DFT results

Crystal & Symmetry & Case & Functional & Remark & Result \\
\hline
low-density a-InGaZnO$_{4}$ (ρ = 4.75 g/cm³) & - & Zn atom (bonded to 3 O; to 4 O without the defect; 3.00 Å from the defect) at an O vacancy (charge +2; the missing O was bonded to 2 Ga and 1 Zn; nearest metals Ga at 2.5 Å, Ga at 2.9 Å, Zn at 3.0 Å, Ga at 3.6 Å and In at 3.8 Å) & r2SCAN & such values missed their lab check; a learned potential made the glass & quadrupole coupling C_Q of ⁶⁷Zn 48.9 MHz; field-gradient asymmetry η 0.48 \\
an O vacancy in amorphous In-Ga oxide (In:Ga = 1:1) & - & 180-atom sample no. 4 & DD-PBE0 + transition-state theory with r²SCAN prefactors & a learned potential made the glass; not checked against measurements; corrected for the glass's own relaxation & log10 of the defect's diffusivity in cm²/s (charge +2, at 100 °C) -22.9; log10 of the defect's diffusivity in cm²/s (charge +2, at 200 °C) -18.2; log10 of the defect's diffusivity in cm²/s (charge +2, at 300 °C) -15.2; log10 of the defect's diffusivity in cm²/s (charge +2, at 400 °C) -13.1 \\
clean Si-Co-Si trilayer-terminated CoSi$_{2}$(111) & - & surface Co atom (bonded to H and 7 Si, and to B of the adsorbate; 0.4 Å below the adsorbate-free surface's top heavy atom) beside reacted B2H6 (split into B2H5 (on Co and Si) and H (on Co)), surface coverage 0.91 nm⁻² & r²SCAN ΔSCF on r²SCAN+rVV10 geometries & its lab check passed, but had no case like this; its calibration, in a metal, may not carry over; other products may be lower & core-level Co 2p3/2 binding energy (from the Fermi level, calibrated to one measured line) 778.56 eV \\
electron-induced dipolar dissociation of gaseous OsOF$_{2}$ into O⁻ and OsF$_{2}$⁺ & - & - & CCSD(T)//ωB97X-D3(BJ) & not checked against measurements; some of this molecule's thresholds have a large triples correction & thermochemical threshold energy at 0 K 14.04 eV \\
otherwise H-terminated Si(110) & - & band of the bend of SiH bonded to three Si (4 modes per cell) at the reacting site after the step SbH3(g) → SbH2* + H* (at two bonded surface atoms (bare Si and bare Si)), lateral cell size 1.3 nm² & r²SCAN+rVV10 & the product may have lower forms & harmonic wavenumber of the band's lowest mode 615 cm-1; harmonic wavenumber of the band's highest mode 637 cm-1 \\
free pair of neutral strontium and cesium atoms & - & lowest-lying state found, measured from the free-atom dissociation limit & scalar-relativistic Hartree-Fock & not checked against measurements & interaction energy (0.35 Å apart) 8175.0 eV; interaction energy (0.4 Å apart) 5605.2 eV; interaction energy (0.45 Å apart) 4010.7 eV; interaction energy (0.5 Å apart) 2982.9 eV; interaction energy (0.6 Å apart) 1745.7 eV; interaction energy (0.7 Å apart) 1040.4 eV \\
amorphous 2:2:1 indium-gallium-zinc oxide & - & O atom (bonded to 2 In and 1 Ga; 1.78 Å from the defect) at interstitial H (charge -1; as a hydroxyl; nearest metals In at 2.6 Å, In at 2.8 Å, In at 2.9 Å, Ga at 3.0 Å and In at 3.1 Å) & HSE06 on r²SCAN geometries & such values missed their lab check; a learned potential made the glass; the structure isn't a minimum in HSE06; metals trap two of the electrons, and in HSE06 such forms are almost never as stable as charge +1; includes a lasting rearrangement of the glass & quadrupole coupling C_Q of ¹⁷O -4.17 MHz \\
surface reaction SiCl$_{2}$OC(CH$_{3}$)(CHC(CH$_{3}$)(O))(ads) → acac(ads) + SiCl$_{2}$(ads) on NiSi$_{2}$(111) with Si termination & - & acac: acetylacetonate & harmonic transition-state theory on RPBE//rev-vdW-DF2 & - & log10 of the forward rate constant in s⁻¹ (200 °C) 0.9; log10 of the forward rate constant in s⁻¹ (300 °C) 3.3; log10 of the forward rate constant in s⁻¹ (400 °C) 5.0; log10 of the backward rate constant in s⁻¹ (300 °C, per site at unit coverages) 5.6 \\
bare TiN(100) & - & tetrakis(dimethylamido)hafnium adsorbed on a full inhibitor layer of bis(dimethylamino)dimethylsilane (bound by SiMe2(NMe2)2 → SiC4H12N* + C2H6N*; 1.1 per nm²), less one molecule per cell,, 1.78 nm² cell & optB88-vdW//r²SCAN+rVV10 & not checked against measurements & molecular adsorption energy (negative if bound) -2.90 eV \\
Al-site vacancy at the Al$_{2}$Lu(100) surface (C15, Lu-terminated) & - & bulk-terminated, minimum-surface-energy termination & RPBE + transition-state theory with r²SCAN vibrations & the same calculation in r2SCAN missed its lab check on pure metals' adatoms; its lowest form is Lu vacancy plus Lu on Al's site; this ideal face wouldn't be stable in equilibrium & log10 of the defect's own diffusion coefficient in cm²/s at 300 °C (along the faster of two perpendicular surface axes) -12.9; log10 of the surface mass-transport diffusivity δD in cm³/s at 100 °C (along the faster of two perpendicular surface axes, stoichiometric crystal) -30.8; log10 of the surface mass-transport diffusivity δD in cm³/s at 300 °C (along the faster of two perpendicular surface axes, stoichiometric crystal) -23.5; log10 of the surface mass-transport diffusivity δD in cm³/s at 400 °C (along the faster of two perpendicular surface axes, stoichiometric crystal) -21.5 \\
OH-covered monoclinic HfO$_{2}$($\bar{1}$11) (2.3 terminal OH nm⁻², 2.3 bridging OH nm⁻²) & - & gain peak (mostly the C-O stretch of CO bonded to Mo; the higher in wavenumber of 2 such) in the infrared difference spectrum (after less before, reacting groups only, field normal to the surface, 20 cm-1 line width) of the step Mo(CO)6 → Mo(CO)5* + CO, lateral cell size 1.3 nm² & r²SCAN+rVV10 & such values missed their lab check in r2SCAN+rVV10; the product may have lower forms & harmonic wavenumber 2131 cm-1 \\
fcc Cu(001)/Cl/fcc Cu(001) junction with 7 Cl atoms per nm² & - & layers listed bottom to top, close-packed directions aligned & LAK + Landauer transport & the same calculation in r2SCAN missed its lab check on sharp joins of pure metals; an idealized interface & specific resistance 3.88 fΩ m²; mean electron reflection probability 81.1 %; Landauer conductance per area 0.2093 ×10¹⁵ S/m² \\
asymmetric 78.6° tilt grain boundary about [110], (0 0 1)/(-7 7 2) in bcc Mo & - & - & PBEsol + Landauer transport & the same calculation in r2SCAN missed its lab check & specific resistance 0.904 fΩ m²; mean electron reflection probability (incident from the (0 0 1) grain) 53.9 %; mean electron reflection probability (incident from the (-7 7 2) grain) 52.1 %; Landauer conductance per area 0.5867 ×10¹⁵ S/m² \\
the aqueous equilibrium [TiF(OH)(H2O)4]²⁺ + HF ⇌ [TiF2(H2O)4]²⁺ + H2O & - & - & PBE0-D3(BJ)/SMD//B3LYP-D4 with 12 explicit outer waters & not checked against measurements, and ωB97M-V/SMD's mean absolute error on binding constants is 1.8 log units; a structure keeps a stray imaginary mode & log10 of the equilibrium constant at 25 °C 0.2 \\
reaction Ti(Cp)* → Ti(cyclo[CCHCHCHCH])* + H* on Si-terminated C49-TiSi2(021) (axes a < c < b) & - & - & rev-vdW-DF2 & this method puts whole depositions too far uphill & reaction energy (each species adsorbed separately) 0.31 eV \\
amorphous 1:1:2 indium-gallium-zinc oxide & - & Zn atom (bonded to 4 O at 1.92 to 2.10 Å), melt-quench model no. 5, without defects & r²SCAN with semicore states & such values missed their lab check; a learned potential made the glass & quadrupole coupling C_Q of ⁶⁷Zn 24.5 MHz \\
an isolated pair of neutral Se and Sr atoms & - & lowest electronic state found, head-on collision, by centre-of-mass energy & scalar-relativistic r²SCAN & not checked against measurements & distance of closest approach (at 1 eV) 1.958 Å; distance of closest approach (at 3 eV) 1.878 Å; distance of closest approach (at 10 eV) 1.697 Å; distance of closest approach (at 30 eV) 1.441 Å; distance of closest approach (at 100 eV) 1.131 Å; distance of closest approach (at 300 eV) 0.860 Å \\
α-cristobalite SiO2(101) with 4.9 single silanols per nm² & - & C atom (in C9H17HfN2O3; bonded to H and 2 C; C-C 1.34 to 1.49 Å) of the adsorbed product of the step O-Hf(C5H5)(NMe2)2* + O3 → O-Hf(NMe2)2(C5H5O3)* (earlier: HfCp(NMe2)3 binds at O-H and loses NMe2 as HNMe2), coverage 0.61 per nm² & r²SCAN ΔSCF on r²SCAN+rVV10 geometries & not checked against measurements; the product may have lower forms & core-level C 1s binding-energy shift (relative to C bonded to H, 2 C and Hf in gaseous HfCp(NMe2)3) -0.61 eV; initial-state part of the C 1s shift (relative to C bonded to H, 2 C and Hf in gaseous HfCp(NMe2)3) -0.05 eV; final-state (screening) part of the C 1s shift (relative to C bonded to H, 2 C and Hf in gaseous HfCp(NMe2)3) -0.56 eV \\
Ru(0001) carrying one adatom & - & reaction Ru(CO)3* + CO(g) → Ru(CO)4* at the added Ru atom (originally bonded to 3 Ru), lateral cell area of 1.57 nm² & rev-vdW-DF2//r²SCAN+rVV10 & not checked against measurements; a state may be metastable; its electronic state is in doubt & reaction energy of the ligand's uptake -1.67 eV \\
the reaction Si3H8* → SiH3SiH2* + SiH3* on Co/Si-terminated CoSi(100) & - & - & r²SCAN+rVV10//rev-vdW-DF2 & the same calculation in rev-vdW-DF2 missed its lab check; an adsorbate has partly split; it probably has a faster way to split; the slab's lower magnetic state isn't used & activation barrier from the adsorbed reactant 0.49 eV \\
β-phase Ga$_{2}$O$_{3}$ (C2/m) doped on Ga sites to Hf/(Hf + Ga) = 1.67 at.% (6.3×10²⁰ Hf atoms/cm³) & - & periodic array of neutral dopants, site beside 6 O, at the undoped r2SCAN lattice & r2SCAN & the same calculation in HSE06 missed its lab check & change from spin-orbit coupling in the optical effective mass (undoped host with as many electrons in rigid bands) 0.0 % \\
wurtzite AlN with Zr on 18.8% of the cation sites and compensating vacancies on 6.25% of the cation sites & - & stress-free, one quasi-random Al36Zr9N48 cell & HSE06 & - & longitudinal sound speed along c at open circuit 8.53 km/s \\
surface-fluorinated wurtzite ZnO(10$\bar{1}$0), θ(F) = 11.9 nm⁻² & - & ligand transfer F* + SOCl2 → Cl* + SOFCl, which hands Cl to a top Zn atom (originally bonded to 4 F and 1 O), lateral cell area of 1.34 nm² & rev-vdW-DF2//r²SCAN+rVV10 & r2SCAN+rVV10 missed its lab check on barriers; the surface is metastable, as it has a lower form & activation barrier (from the adsorbed state) 0.61 eV; transition-state energy (relative to the separated reactants) 0.29 eV; reverse barrier (from the adsorbed products) 0.28 eV \\
gas-phase reaction TaH5 + HF → TaH4F + H2 & - & - & ωB97M(2)//PBE0-D3(BJ) & not checked against measurements; the reactants first form a complex; the barrier from the reactants' complex may be much higher & activation enthalpy at 298 K (one step, from separated reactants) -41.4 kJ/mol \\
AlI$_{3}$ (aluminium triiodide) & P2$_{1}$/c & - & optB88-vdW//rev-vdW-DF2 & not checked against measurements & energy of formation (from solid Al and I₂ gas) -1.0 eV per atom \\
gas-phase formation of a rearranged OAc⁺ ion via e⁻ + ZnCl(OAc) → ZnCl + OAc⁺ + 2e⁻ & - & - & ωB97M-V//ωB97X-D3(BJ) & not checked against measurements & thermochemical threshold energy at 0 K 12.03 eV \\
La$_{2}$Pd$_{2}$In & P4/mbm & cell and coordinates from the r²SCAN meta-GGA & LAK + Boltzmann transport with a constant mean free path & the same calculation in r2SCAN missed its lab check; the mean Hall coefficient's sign depends on the scattering that is assumed & ordinary weak-field Hall coefficient at 295 K (negative if electron-like) (field along a) 0.796 ×10⁻¹⁰ m³/C; ordinary weak-field Hall coefficient at 295 K (negative if electron-like) (field along c) 2.25 ×10⁻¹⁰ m³/C; ordinary weak-field Hall coefficient at 295 K (negative if electron-like) (averaged over directions) 1.28 ×10⁻¹⁰ m³/C \\
β-gallium sesquioxide & C2/m & mercury-for-gallium substitution (HgGa), lowest formation energy configuration for each q & r2SCAN & not checked against measurements & relaxation volume (charge 0) 11.4 Å³ \\
gas-phase reaction SiCl3(CH2CH2CH3) + SiF(OSiH3)3 → SiFCl2(CH2CH2CH3) + SiCl(OSiH3)3 & - & second reactant: a molecular model of a fluoride; surface modeled: silica & transition-state theory with Eckart tunneling on r²SCAN-D4//ωB97X-D3(BJ) & not checked against measurements & log10 of the rate constant in cm³ molecule⁻¹ s⁻¹ (100 °C, high-pressure limit) -40.3; log10 of the rate constant in cm³ molecule⁻¹ s⁻¹ (200 °C, high-pressure limit) -35.3; log10 of the rate constant in cm³ molecule⁻¹ s⁻¹ (300 °C, high-pressure limit) -32.0; log10 of the rate constant in cm³ molecule⁻¹ s⁻¹ (400 °C, high-pressure limit) -29.7 \\
reaction of the F⁻ anion with Si(GeH$_{3}$)(OH)$_{2}$–GeH$_{3}$ (model compound for SiGe) that cleaves the Si–Ge linkage in water & - & plus 3 explicit H2O, etchant conc. 1 M, proceeding associatively & ωB97M-V/SMD//B3LYP-D4 & this method missed its lab check & Gibbs energy of the product complex relative to the separated reactants (25 °C) -71.4 kJ/mol \\
Au & Fm-3m & Zr on Au's site next to a vacancy of Au, in the lowest form on its migration path & RPBE & the same calculation in PBEsol missed its lab check & relaxation volume -4.1 Å³ \\
PH2 adsorbed on Si-terminated PtSi(011) (axes b < a < c) & - & - & rev-vdW-DF2 & - & net Bader charge on the adsorbate -0.37 e; work function change on adsorption (one adsorbate per 1.58 nm²) -0.07 eV; highest harmonic wavenumber of the adsorbate 2294 cm-1 \\